At the DFT (PBEsol) level, LaAgAs in P-6m2 shows a formation enthalpy of -0.8 eV atom⁻¹.

According to PET-OMAD-S (machine-learned potential), YScIn2N4 in P4mm has a Voigt–Reuss–Hill shear modulus of 104.6 GPa, a VRH Young's modulus of 259.7 GPa, an elastic stiffness coefficient c11 of 303.1 GPa, an elastic stiffness coefficient c12 of 66.06 GPa, an elastic stiffness coefficient c13 of 120.3 GPa and an elastic stiffness coefficient c33 of 290.4 GPa.